When Ge replacing Si in Ag2 Be1 S4 Si1 (I-4) (1 out of 5) is calculated with r²SCAN, the computed maximum gap around the Fermi energy is 2.400 eV and the computed energy gap between occupied and unoccupied states is 2.400 eV.
We ran r²SCAN on Ge replacing Al (site 2 of 4) in Al4 Ga3 In1 P8 (R3m) (1 out of 12) and found that its computed maximum gap around the Fermi energy is 0.997 eV and its computed energy gap between occupied and unoccupied states is 0.000 eV.